Computed values

r²SCAN predicts that Co₂AlO₄ (Imma) has a largest atomic magnetic moment of 2.40 μB, a magnetization of 0.00 T and a lowest energy among non-FM spin configurations, referenced to FM of -22 meV per magnetic atom.
r²SCAN predicts that Ti₃InO (Pm3̄m) (remark: the magnetic order is undecided) has a largest atomic magnetic moment of 0.62 μB, a magnetization of 0.49 T, an abs((N_↑ − N_↓)/(N_↑ + N_↓)) at EF of 15 % and a lowest energy among non-FM spin configurations, referenced to FM of 4 meV per magnetic atom.